Simulation summary

formula & system & functional & remark & reaction enthalpy at 298 K [eV] \\
\hline
the reaction Ru(acac)2(CO)2(g) + 2 BH3(g) → Ru(s) + 2 BH2OC(CH3)(CHC(CH3)(O))(g) + 1/4 Hacac(g) + 3/4 CO2(g) & Hacac: acetylacetone (enol), acac: acetylacetonate & ωB97M-V with measured sublimation enthalpies & this method missed its lab check & -4.63 \\
reaction 2/3 Al(CH3)3(g) + MoO2Cl2(g) → Mo(s) + 2/3 AlCl3(g) + 2 CO(g) + 3 H2(g) & - & ωB97M-V with measured sublimation enthalpies & this method missed its lab check & 0.03 \\
the reaction Rh(CH2CHCHCH2)Cp(g) + 47/2 H2O2(g) → Rh(s) + 9 CO2(g) + 29 H2O(g) & - & ωB97M-V with measured sublimation enthalpies & this method missed its lab check & -78.26 \\
reaction TiCpCl3(g) + 2 SiCl4(g) + 8 H2(g) → TiSi2(s) + 5/2 C2H4(g) + 11 HCl(g) & - & ωB97M-V with measured sublimation enthalpies and rev-vdW-DF2's formation energy of the solid & this method missed its lab check & 8.30 \\
the reaction MoO2Br2(g) + 10 SiH3Cl(g) → MoSi2(s) + SiBr2(g) + 5 SiCl2(g) + 2 SiO(g) + 15 H2(g) & - & ωB97M(2) with measured sublimation enthalpies and rev-vdW-DF2's formation energy of the solid & the same calculation in ωB97M-V missed its lab check & 7.89 \\
reaction Ir(acac)(CO)2(g) + 27/2 H2O2(g) → Ir(s) + 7 CO2(g) + 17 H2O(g) & acac: acetylacetonate & ωB97M(2) with measured sublimation enthalpies & the same calculation in ωB97M-V missed its lab check & -44.73 \\